Calculated properties

Within GGA-PBE, TiWO5 (Pm, no. 6) (P = 5 GPa) is found to have a computed band gap Eg of 1.34 eV.

Hf3ReS8 (P-6m2, no. 187) (P = 1.5 GPa) was studied in r²SCAN, where its computed band gap Eg equals 0.00 eV.

Within GGA-PBE, TiHf2NbSi8 (Pmm2, no. 25) (using the TiTa2NbSi8 cell parameters) is found to have a computed band gap Eg of 0.00 eV.

Ba2LaTaO6 (R-3, no. 148) (+2% isotropic strain within the (0001) plane) was studied in HSE06@PBE, where its computed band gap Eg equals 5.10 eV.

Pb2ZrSnO6 (Pmm2, no. 25) was studied in revPBE, where its computed band gap Eg equals 2.30 eV.

ZrSn3S8 (R-3m, no. 166) (+1.5% biaxial strain in (0001), no Poisson relaxation) was studied in GGA-PBEsol, where its computed band gap Eg equals 0.53 eV.

Within r²SCAN, manganite (HMnO2) (P = 16 GPa) (remark: doubtful) is found to have a computed band gap Eg of 0.79 eV.

Within HSE, a nanosheet of cadmium(II) chloride (in-plane strain: -0.8%, biaxial) is found to have a computed band gap Eg of 5.27 eV.

B2NP (P-6m2, no. 187) was studied in PBE+D3(BJ), where its computed band gap Eg equals 0.00 eV.

Within GGA-PBEsol, HfZr3Se8 (C2/m, no. 12) (+2.4% axial strain in the [100] direction) (remark: doubtful: the gap is so narrow that the bands may be crossed or inverted) is found to have a computed band gap Eg of 0.12 eV.

Within LAK, SrCdSn2 (Amm2, no. 38) is found to have a computed band gap Eg of 0.00 eV.

Within r²SCAN, In5GaSb6 (C2/m, no. 12) (P = 2 GPa) is found to have a computed band gap Eg of 0.00 eV.

Within LAK, Co2SiGe (Pmc2_1, no. 26) (uniaxially strained by +1.6% along [100], zero transverse strain) is found to have a computed band gap Eg of 0.00 eV.

Within GGA-PBE, yttrium oxyselenide (I4/mmm, no. 139) (P = 6 GPa) is found to have a computed band gap Eg of 2.33 eV.

Within r²SCAN, Sc3AlN4 (Cmmm, no. 65) (-1.6% isotropic strain within the (001) plane) is found to have a computed band gap Eg of 0.51 eV.

Experimentally, unstrained MoN (hexagonal, ordered, P63mc) has a band gap of 0 eV (a metal, no gap). Within DFT-LDA, molybdenum mononitride (P6_3/mmc, no. 194) (+1.6% biaxial strain in (0001), no Poisson relaxation) is found to have a computed band gap Eg of 0.00 eV.